{"formula": "baddeleyite-type hafnium oxide", "case": "substitutional lithium impurity at the hafnium site (Li_Hf), total spin moment of 1 μB in the 0 charge state and 0 μB in the -1 charge state", "xc": "r2SCAN + one-dimensional multiphonon theory with HSE06 coupling", "remark": "the host also self-traps holes; from an extrapolated curve; near or past the s-wave limit, so it only shows fast capture; such values missed their lab check badly, and real capture can be far faster", "direct multiphonon hole capture cross-section at 300 K, charge state -1 [cm²]": 4.1e-13}